crystal; symmetry; case; method; remark; result
Mg3La3Au2In; P-62m; (10-10) surface, 13.1 Å film; PBEsol; -; work function φ 2.90 eV
orthorhombic Ni2Co5Rh; Pmmn; (100) surface, 4.0-Å-thick slab; r2SCAN; doubtful; spin polarization near the Fermi level -66.58 %
monoclinic ordered AlP0.25As0.25Sb0.5; Cm; (010) surface, 8.3-Å-thick slab; HSE06; -; VBM depth below vacuum 5.59 eV
tetragonal Al4NiPtRu2; P4/mmm; (110) surface, 8.5-Å-thick slab; r2SCAN; -; computed band-gap energy 0.00 eV